Simulation summary

HISS + transition-state theory with a kT/h prefactor predicts that an interfacial Ge dangling bond (Si₂Ge back-bonds) at SiO2 on unstrained Si0.5Ge0.5(001) (0.5 Å into the Si0.5Ge0.5 from interface 2, total charge 0, reaction: Ge-H + H2O → Ge-OH + H2) (remark: one path at one site in one model; not checked against measurements) has a common logarithm of the forward rate coefficient in s⁻¹, with zero-point correction, at 125 °C of -16.2 and a common logarithm of the forward rate coefficient in s⁻¹, with zero-point correction, at 400 °C of -4.1.
r2SCAN + transition-state theory with a kT/h prefactor gives an O vacancy near the interface of SiO2 on the polar faces of 4H-SiC (3.1 Å into the amorphous SiO2 from interface 1, the Si face, (0001), of 4H-SiC against SiO2, total charge 0, reaction: Si-Si + HF → Si-F + H-Si) (remark: one path at one site in one model; not checked against measurements) a common logarithm of the forward rate coefficient in s⁻¹, with zero-point correction, at 125 °C of 6.8, a common logarithm of the forward rate coefficient in s⁻¹, with zero-point correction, at 400 °C of 9.5, a log10 of the ZPE-corrected reverse rate constant in s⁻¹ at 125 °C of -17.3 and a log10 of the ZPE-corrected reverse rate constant in s⁻¹ at 400 °C of -4.7.